Computed values

free-standing HfO<sub>2</sub> slab (parent phase: tetragonal P42/nmc, orientation: (110), cation layers: 8), indexed with a = 3.6 Å, b = 3.6 Å, c = 5.2 Å, coverage of 2 H<sub>2</sub>O per 26 Å² on each surface by LDA on r2SCAN+rVV10 geometries (remark: not checked against measurements) => energy of the parent bulk crystal relative to the bulk monoclinic (P21/c) phase 114.6 meV per cation
polar o-phase (Pca21) ZrO<sub>2</sub> (001) film with 6 layers of metal ions and vacuum on both sides, polar direction [001], HF taken up on top and bottom (2 each per 27 Å² cell), faces identified by the polarization of the freshly cut slab by r2SCAN on r2SCAN+rVV10 geometries (remark: not checked against measurements) => energy of the parent bulk crystal relative to the bulk monoclinic (P21/c) phase 50.0 meV per cation
polar o-phase (Pca21) Hf<sub>0.5</sub>Zr<sub>0.5</sub>O<sub>2</sub> (011) film with 8 layers of metal ions and vacuum on both sides, [001] polar axis, Hf and Zr on alternating atomic planes, pristine surfaces identified by the unrelaxed slab's polarization by LDA on r2SCAN+rVV10 geometries (remark: not checked against measurements) => energy of the parent bulk crystal relative to the bulk monoclinic (P21/c) phase 43.3 meV per cation